First-principles data

Within r2SCAN meta-GGA, Rb2BiMg3F12 [R-3m] is found to have a volume of 16.1 A^3/atom. CeAlH6 [R-3] was studied in r2SCAN meta-GGA, where its volume equals 9.2 A^3/atom.